Simulation summary

zinc-blende ZnO was studied in hybrid DFT (HSE06), where its calculated bandgap energy equals 2.4 eV. Measurements on it find a band gap of 3.27 eV (zinc blende).
Within DFT (r2SCAN), ZrSnO4 in Cmmm is found to have a density ρ of 6.06 g/cm³, a ΔE vs. competing phases of 41 meV per atom and a cohesive energy of 6.15 eV per atom.
the (001) NdNiGe surface in #129 (without spin polarization) was studied in DFT (r2SCAN), where its surface energy σ equals 0.6 J/m².
the (11-20) SrGaGeH surface in #156 was studied in r2SCAN+rVV10, where its surface energy σ equals 1.0 J/m².
TlAl<sub>3</sub>P<sub>2</sub>Se<sub>2</sub> in #119 was studied in rev-vdW-DF2, where its volume per atom equals 23 Å^3/atom.
SiH2ClI was studied in our DFT code (PBE-D3), where its molar lattice energy equals 56.0 kJ mol⁻¹, its molar volume equals 67.6 cm³/mol and its density ρ equals 2.85 g/cm³.
Within VASP (PBE), a 1 µm AlSb film with a doping density of 1 × 10^15 cm^-3 (remark: an upper limit) is found to have a log10 tunnel current at BV of -20 A/cm².
Within DFT-PBE, the (111) Ba<sub>2</sub>Rh surface in #225 is found to have a surface energy σ of 0.3 J/m².
Ge, doped with 10^17.9 cm⁻³ Al, grown at 750 °C was studied in VASP (PBEsol with hybrid band edges), where its log₁₀ of the hole density in cm⁻³ equals 17.90, its acceptor level E<sub>A</sub> equals 0.00694 eV and its μ − μ<sub>sat</sub> equals -0.895 eV.
The (311) surface of Hf2ReAu in Fm-3m was studied in r2SCAN+rVV10, where its surface energy σ equals 2.6 J/m².
Within r2SCAN+rVV10, rock-salt tin selenide in #225 is found to have an E<sub>f</sub> of -0.4 eV per atom. Experiment gives SnSe (Pnma) a formation enthalpy of -94.1 kJ/mol (298 K).
ReO3Br in Pmn21 was studied in r2SCAN+rVV10, where its density ρ equals 5.21 g/cm³, its ΔE vs. competing phases equals 136 meV per atom and its cohesive energy equals 4.89 eV per atom.
Eu2AsSe in P4/mmm was studied in r2SCAN+rVV10, where its maximum local moment m<sub>max</sub> equals 6.63 μ_B, its magnetization equals 1.38 T, its absolute spin polarisation at the Fermi level equals 92 % and its energetic preference for ferromagnetism over the lowest-lying alternative ordering equals 5 meV per magnetic atom.
InTiSBr<sub>5</sub> in #2 was studied in hybrid DFT (HSE06), where its calculated smallest valence-to-conduction band separation at the same k-point equals 2.69 eV.
Within DFT (r2SCAN), Ni<sub>2</sub>Ga<sub>2</sub>Ge in #164 is found to have an E<sub>f</sub> of -0.3 eV per atom.
Within DFT (r2SCAN), LaCuSe<sub>2</sub> in #14 is found to have an E<sub>f</sub> of -1.5 eV per atom.